Cu3Ru3Ir2 (P-3m1, trigonal) was studied in r2SCAN, where its electronic DOS in a window of about ±0.4 eV centered on the Fermi energy equals 0.803 states/eV per atom. A neutral O interstitial in Ir2B3 (P63/mmc, hexagonal) (supercell size: 70 atoms, chemical potential limit: Ir-rich) was studied in HSE06 (remark: doubtful: it includes the strain energy of another functional's geometry), where its energy of formation equals -0.79 eV. A neutral Mo-on-W antisite defect in VWMoRu (F-43m, cubic) (supercell size: 32 atoms, reference: pure elements) was studied in r2SCAN, where its energy of formation equals 0.05 eV. Within PBEsol, the (001) facet of scheelite-type lithium scandium tetrafluoride (t_film = 12.5 Å) is found to have an ionization energy of 9.25 eV. A freestanding sheet of Ta2Mo3S5Se5 (Cm, monoclinic) (2 layers thick) was studied in SG4 (remark: doubtful), where its WF equals 5.44 eV. A Mn-for-Ge substitution in chalcopyrite magnesium germanium phosphide (1-in-8 replacement) was studied in r2SCAN, where its calculated largest E_g near the Fermi energy equals 0.500 eV and its calculated highest occupied to lowest unoccupied eigenvalue gap equals 0.000 eV. In experiments on undoped MgGeP2 (sphalerite, F-43m), the band gap is 2.0 eV. Within PBEsol+DMFT, a freestanding sheet of FeNiSe4 (C2/m, monoclinic) (1 monolayer) is found to have a maximum PM-phase persistent d-shell moment of 1.411 μB, a largest equal-time local magnetic moment of any d shell of 2.062 μB and a m*/m_band of 2.675. A sheet of NbAsSe5 was studied in PBEsol, where its electronic DOS in a window of about ±0.4 eV centered on the Fermi energy equals 0.332 states/eV per atom. Ba2Ag6In (P-3m1, trigonal) was studied in HSE06, where its atomic volume equals 25.7 Å³ per atom. Ag6Cu (R-3m, rhombohedral) was studied in WC, where its electronic DOS in a window of about ±0.2 eV centered on the Fermi energy equals 0.265 states/eV per atom. Within r²SCAN+rVV10, the (010) facet of Rb2NaMnO4 (P21/m, monoclinic) (t_film = 14.9 Å) (remark: doubtful: it includes the strain energy of another functional's geometry) is found to have a surface energy of 0.50 J m⁻². A freestanding sheet of CrMn3Te8 (R-3m, rhombohedral) (2 layers thick) was studied in SOGGA, where its total magnetic moment per atom equals 0.95 μ_B/atom.